Calculated properties

r²SCAN+rVV10 run on hydroxylated beta-Ga2O3 (010) surface with 5.8 terminal and 5.8 bridging OH groups per square nanometre, reaction O-H* + In(acac)3 → O-In(acac)2* + Hacac (first ligand exchange), A = 1.37 nm² per surface cell finished: In-O bond length of the newly formed bond in the product = 2.19 Å